First-principles data

- GaLaRh2 (space group Pmmn, no. 59): r²SCAN lightness (L*) 79, a* 1, CIELAB b* (+ yellow, − blue) 4, colour coordinate C* (CIELAB) 4
- L21 Co2CrSi: HSE theoretical energy gap for one spin direction 2.88 eV
- C11H8ClN3O (space group P-1, no. 2): r2SCAN+rVV10 energy spacing of the two uppermost valence bands 0.06 eV
- Np2RbSe6Tl3 (space group C2/m, no. 12): r2SCAN+rVV10 shifted to the HSE06 gap long-wavelength index of refraction 2.81, high-frequency dielectric constant 7.90, refractive index at a wavelength of 589 nm 2.90, static electronic birefringence 0.377, birefringence Δn at 589 nm 0.272, direct absorption onset at α = 1 μm⁻¹ 1.28 eV